Ge(111):Cl (1 ML Cl on the top Ge atoms) after adsorption of 7.2 O per nm², surface area of 1.25 nm² per cell by RPBE//r2SCAN+rVV10 (remark: a rebuilt layer, which a real surface needn't reach; r2SCAN+rVV10 missed its lab check on level shifts) -> E_vac(modified) − E_vac(unmodified), each relative to the potential deep in the slab 0.13 eV
initially bare Si(111), with adatoms and rest atoms (2×2), after adsorbing 11.7 F per nm², 1.53 nm² cell by HSE06//r2SCAN+rVV10 (remark: a rebuilt layer, which a real surface needn't reach; r2SCAN+rVV10 missed its lab check on level shifts) -> E_vac(modified) − E_vac(unmodified), each relative to the potential deep in the slab 1.82 eV